DFT results

When trigonal Al3In3P5As [No. 156] is calculated with GGA-PBEsol, the directionally averaged hole effective mass (harmonic mean) is 0.257 m_0, the shear modulus (VRH average) is 35.83 GPa, the E_VRH is 92.43 GPa, the C11 is 124.3 GPa and the C12 is 52.07 GPa.
When orthorhombic NbTi3N4 [No. 25] is calculated with HSE06, the mean density of states in a window of roughly ±0.2 eV centred on EF is 0.162 states/eV per atom, the spin polarization ratio near the Fermi energy is -24.87 % and the largest local magnetic moment (spin contribution) is 0.585 μ_B.
When orthorhombic Mo2HfSi6 [No. 21] is calculated with HSE06, the formation energy per atom is -0.47 eV per atom.
We ran DD-RSH-CAM on LiBSiO4 [I-4] and found that its calculated E_gap is 11.21 eV.
When Y2H2ClI3 [P3m1] is calculated with PET-OMat-S+D3(BJ) (machine-learned potential), the mean atomic volume is 24.1 Å³/atom.
We ran GGA-PBEsol on hexagonal TiS [No. 187] (+2.25% shear strain between [1-100] and [0001]) (remark: without LO-TO splitting) and found that its highest phonon wavenumber at q = 0 (without LO–TO splitting) is 397 cm-1.
We ran GGA-PBEsol on tetragonal CoMgGe [No. 129] (remark: without LO-TO splitting) and found that its highest phonon wavenumber at q = 0 (without LO–TO splitting) is 301 cm-1.
When hexagonal ZnY2C [No. 194] is calculated with HSE06 (remark: doubtful: it relaxed to a cell whose proportions differ from the given one's by over 8%), the formation energy per atom is -0.28 eV per atom.
We ran PET-OMat-S (machine-learned potential) on cubic CuV [No. 221] (on the lattice of VRu) (remark: without LO-TO splitting) and found that its highest phonon wavenumber at q = 0 (without LO–TO splitting) is 189 cm-1.
We ran BLYP on hexagonal Sn3Ag2Ba [No. 191] (remark: without LO-TO splitting) and found that its highest phonon wavenumber at q = 0 (without LO–TO splitting) is 138 cm-1.
When Nb3Cu2 [I4/mmm] is calculated with HSEsol, the mean density of states in a window of roughly ±0.2 eV centred on EF is 0.482 states/eV per atom.
We ran r²SCAN on rhombohedral Ga3In4P3As4 [No. 160] and found that its softest optical mode frequency at q = 0 (negative if unstable) is 30.76 cm-1.